{"compound": "aqueous cleavage of the Si-O bond of SiH-O at a corner of the cage Si4O6, whose other corners bear H (a cluster model of hydrogen silsesquioxane) by water", "system": "associative pathway in pure water, 3 extra explicit H2O", "method": "r2SCAN-D4/SMD//B3LYP-D4", "remark": "this method missed its lab check", "ΔG of the reactant complex vs. separated reactants (25 °C) [kJ mol⁻¹]": 25.5, "relative Gibbs energy of intermediate 1 (adduct, 25 °C, separated reactants = 0) [kJ mol⁻¹]": 19.0, "ΔG(separated reactants → adduct Int2) at 25 °C [kJ mol⁻¹]": 39.2, "Gibbs free energy of the product complex relative to the separated reactants at 25 °C [kJ mol⁻¹]": -65.1}
{"compound": "aqueous cleavage of the Si-H bond of Si(SiH3)(NH2)(OH)-H (a cluster model of silicon with nitrogen) by water", "system": "associative pathway in pure water, 3 extra explicit H2O", "method": "LC-ωPBE-D3(BJ)/SMD//B3LYP-D4", "remark": "this method missed its lab check", "ΔG of the reactant complex vs. separated reactants (25 °C) [kJ mol⁻¹]": 17.5, "free energy of TS1 with respect to the isolated reactants at 25 °C (Si–O formation with 2 H transfers) [kJ mol⁻¹]": 56.1, "G_rel of the intermediate (adduct, 25 °C, separated reactants as reference) [kJ mol⁻¹]": -5.2, "Gibbs energy ΔG of the second TS (silicon–hydrogen bond cleavage and 2 hydrogen transfers) relative to the separate reactants at 25 °C [kJ mol⁻¹]": 77.3, "Gibbs free energy of the product complex relative to the separated reactants at 25 °C [kJ mol⁻¹]": -86.7}
{"compound": "Si-O cleavage by aqueous HF/H3PO4 in a Si(OSiH3)3-OH cluster representing SiO2", "system": "3 more waters included explicitly, 1 mol dm⁻³ etchant with its components already associated, proceeds associatively", "method": "ωB97M-V/C-PCM//B3LYP-D4", "remark": "this method missed its lab check", "ΔG of the reactant complex vs. separated reactants (25 °C) [kJ mol⁻¹]": 24.4, "free energy of TS1 (Si–F formation with H transfer) relative to the isolated reactants at 25 °C [kJ mol⁻¹]": 64.4, "relative Gibbs energy of intermediate 1 (adduct, 25 °C, separated reactants = 0) [kJ mol⁻¹]": 59.2, "ΔG(separated reactants → adduct Int2) at 25 °C [kJ mol⁻¹]": 44.3, "Gibbs free energy of the third intermediate (adduct) relative to the separated reactants at 25 °C [kJ mol⁻¹]": 39.6, "free energy of the Si–O bond-breaking transition state TS4 relative to the isolated reactants at 25 °C [kJ mol⁻¹]": 41.5}
{"compound": "aqueous-phase hydrolysis of the Si-C linkage by H3O⁺ in the Si(OH)2F-CH3 cluster representing a low-κ organosilicate dielectric", "system": "associative pathway, 3 additional explicit waters, etchant concentration 1 mol/L", "method": "LC-ωPBE-D3(BJ)/SMD//B3LYP-D4", "remark": "this method missed its lab check; probably too high, as the hydronium must stay beside the bond", "ΔG of the reactant complex vs. separated reactants (25 °C) [kJ mol⁻¹]": 34.9, "relative Gibbs energy of TS1 (Si-O formation, 25 °C, separated reactants taken as zero) [kJ mol⁻¹]": 70.2, "G_rel of the intermediate (adduct, 25 °C, separated reactants as reference) [kJ mol⁻¹]": 68.7, "Gibbs free energy change from the separate reactants to transition state 2 (Si–C bond rupture with 2 H transfers) at 25 °C [kJ mol⁻¹]": 192.7, "Gibbs free energy of the product complex relative to the separated reactants at 25 °C [kJ mol⁻¹]": -40.3}
{"compound": "aqueous cleavage of the Sn-O bond of Sn(OH)3-OIn(OH)2(H2O) (a cluster model of an oxide of In, Ga, Zn or Sn, such as IGZO or ITO) by H3PO4", "system": "explicit solvation by 3 further H2O, 1 mol dm⁻³ etchant, mechanism in which the metal first coordinates the new ligand", "method": "ωB97M-V/C-PCM//B3LYP-D4", "remark": "this method missed its lab check; includes the metal's uptake of water; the metal may hold too few waters; forms with a further bridge, which can be much lower, were left out", "ΔG of the reactant complex vs. separated reactants (25 °C) [kJ mol⁻¹]": -111.9, "relative Gibbs energy of TS1 (Sn-O formation, 25 °C, separated reactants taken as zero) [kJ mol⁻¹]": -78.4, "free energy of intermediate 1 (bond not yet cleaved, new ligand other than water bound to the metal) at 25 °C with respect to the separated reactants [kJ mol⁻¹]": -119.6, "G_rel(TS2) at 25 °C (Sn–O bond making, isolated reactants = 0) [kJ mol⁻¹]": -106.4, "Gibbs free energy change at 25 °C from the separated reactants to the second intermediate, with the bond intact and a new non-water ligand on the metal center [kJ mol⁻¹]": -137.6, "Gibbs free energy of TS3 (Sn-O bond cleavage) relative to the separated reactants at 25 °C [kJ mol⁻¹]": -70.5}
{"compound": "aqueous cleavage of the Si-O bond of SiF3-OSi(CH3)3 (a cluster model of a silylated oxide or low-k film) by water", "system": "associative pathway in pure water, 3 extra explicit H2O", "method": "r2SCAN-D4/SMD//B3LYP-D4", "remark": "this method missed its lab check", "ΔG of the reactant complex vs. separated reactants (25 °C) [kJ mol⁻¹]": 21.7, "Gibbs energy of the first transition state relative to the separated reactants (2 Si-O bonds form, 25 °C) [kJ/mol]": 67.0, "relative Gibbs energy of intermediate 1 (adduct, 25 °C, separated reactants = 0) [kJ mol⁻¹]": 28.3, "Gibbs free energy ΔG at 25 °C of the second transition state, in which the Si–O bond breaks and H is transferred, referenced to infinitely separated reactants [kJ mol⁻¹]": 38.4, "ΔG(separated reactants → adduct Int2) at 25 °C [kJ mol⁻¹]": 18.1, "ΔG(separated reactants → H-transfer TS3) at 25 °C [kJ mol⁻¹]": 20.9}
{"compound": "the aqueous cleavage of the In-O bond of In(OH)F(H2O)-OIn(OH)2(H2O) (a cluster model of In2O3) by OH⁻", "system": "3 further explicit waters, etchant at 1 mol/L, hydrolysis", "method": "r2SCAN-D4/SMD//B3LYP-D4", "remark": "this method missed its lab check; includes the metal's uptake of water; the metal may hold too few waters; forms with a further bridge, which can be much lower, were left out", "ΔG of the reactant complex vs. separated reactants (25 °C) [kJ mol⁻¹]": -92.8, "relative Gibbs free energy of the In–O cleavage TS at 25 °C (separated reactants = 0) [kJ mol⁻¹]": -63.1, "Gibbs free energy of the product complex relative to the separated reactants at 25 °C [kJ mol⁻¹]": -73.3}
{"compound": "HF2⁻-mediated Ga–N bond scission in the GaN model cluster Ga(OH)2(H2O)-NHGa(OH)2(H2O) in water", "system": "explicit solvation by 3 further H2O, 1 mol dm⁻³ etchant, mechanism in which the metal first coordinates the new ligand", "method": "r2SCAN-D4/SMD//B3LYP-D4", "remark": "this method missed its lab check; includes the metal's uptake of water; the metal may hold too few waters; forms with a further bridge, which can be much lower, were left out", "ΔG of the reactant complex vs. separated reactants (25 °C) [kJ mol⁻¹]": -18.5, "relative Gibbs energy of TS1 (Ga-F formation, 25 °C, separated reactants taken as zero) [kJ mol⁻¹]": 0.4, "free energy of intermediate 1 (bond not yet cleaved, new ligand other than water bound to the metal) at 25 °C with respect to the separated reactants [kJ mol⁻¹]": -23.3, "free energy of the second transition state (Ga-F bond formation with 2 hydrogen transfers) with respect to the isolated reactants at 25 °C [kJ mol⁻¹]": -18.1, "Gibbs free energy change at 25 °C from the separated reactants to the second intermediate, with the bond intact and a new non-water ligand on the metal center [kJ mol⁻¹]": -47.5, "Gibbs free energy of TS3 (Ga-N bond cleavage) relative to the separated reactants at 25 °C [kJ mol⁻¹]": 11.1}
{"compound": "H3PO4-promoted Si–N hydrolysis of the silicon nitride model cluster Si(NH2)3-NHSiF3 in water", "system": "associative pathway, 3 additional explicit waters, etchant concentration 1 mol/L", "method": "PBE0-D3(BJ)/SMD//B3LYP-D4", "remark": "this method missed its lab check", "ΔG of the reactant complex vs. separated reactants (25 °C) [kJ mol⁻¹]": -9.1, "relative Gibbs energy of TS1 (Si-O formation, 25 °C, separated reactants taken as zero) [kJ mol⁻¹]": 12.1, "relative Gibbs energy of intermediate 1 (adduct, 25 °C, separated reactants = 0) [kJ mol⁻¹]": -12.9, "ΔG(separated reactants → adduct Int2) at 25 °C [kJ mol⁻¹]": -13.3, "Gibbs free energy of the third intermediate (adduct) relative to the separated reactants at 25 °C [kJ mol⁻¹]": -51.6, "Gibbs free energy of the fourth intermediate (adduct) relative to the separated reactants at 25 °C [kJ mol⁻¹]": -5.1}
{"compound": "reaction of the F⁻ anion with SiH3–GeH3 (model compound for SiGe) that cleaves the Si–Ge linkage in water", "system": "associative pathway, 3 additional explicit waters, etchant concentration 1 mol/L", "method": "ωB97M-V/SMD//B3LYP-D4", "remark": "this method missed its lab check", "ΔG of the reactant complex vs. separated reactants (25 °C) [kJ mol⁻¹]": 35.8, "relative Gibbs energy of TS1 (Si-F formation, 25 °C, separated reactants taken as zero) [kJ mol⁻¹]": 54.2, "relative Gibbs energy of intermediate 1 (adduct, 25 °C, separated reactants = 0) [kJ mol⁻¹]": 44.5, "second-intermediate free energy referenced to the free reactants (bond broken, entering group bonded to the centre, 25 °C) [kJ mol⁻¹]": 59.5, "ΔG(INT3) vs. separated reactants (bond broken, new group on the center, 25 °C) [kJ mol⁻¹]": 56.4, "free energy of the H-transfer transition state TS4 relative to the isolated reactants at 25 °C [kJ mol⁻¹]": 71.6}
{"compound": "SiH(GeH3)(SiH3)-SiH3/HF2⁻ etch reaction (SiGe cluster model, Si-Si bond breaking, aqueous)", "system": "associative pathway, 3 additional explicit waters, etchant concentration 1 mol/L", "method": "r2SCAN-D4/SMD//B3LYP-D4", "remark": "this method missed its lab check", "ΔG of the reactant complex vs. separated reactants (25 °C) [kJ mol⁻¹]": 30.5, "relative Gibbs energy of TS1 (Si-F formation, 25 °C, separated reactants taken as zero) [kJ mol⁻¹]": 62.4, "G_rel of the intermediate (adduct, 25 °C, separated reactants as reference) [kJ mol⁻¹]": 55.3, "ΔG‡ of TS2 for Si–Si scission with 2 H transfers at 25 °C, measured from the separated reactants [kJ mol⁻¹]": 116.7, "Gibbs free energy of the product complex relative to the separated reactants at 25 °C [kJ mol⁻¹]": -32.5}
{"compound": "H3O⁺-mediated Si–N hydrolysis in the SiN_x cluster model Si(NH2)(OH)2-NH2 in aqueous acid", "system": "associative pathway, 3 additional explicit waters, etchant concentration 1 mol/L", "method": "r2SCAN-D4/SMD//B3LYP-D4", "remark": "this method missed its lab check", "ΔG of the reactant complex vs. separated reactants (25 °C) [kJ mol⁻¹]": -24.3, "relative Gibbs energy of TS1 (Si-O formation, 25 °C, separated reactants taken as zero) [kJ mol⁻¹]": -3.4, "relative Gibbs energy of intermediate 1 (adduct, 25 °C, separated reactants = 0) [kJ mol⁻¹]": -26.1, "ΔG(separated reactants → adduct Int2) at 25 °C [kJ mol⁻¹]": -14.5, "Gibbs free energy of the third intermediate (adduct) relative to the separated reactants at 25 °C [kJ mol⁻¹]": -78.9, "free energy of the Si–N bond-breaking transition state TS4 relative to the isolated reactants at 25 °C [kJ mol⁻¹]": -47.2}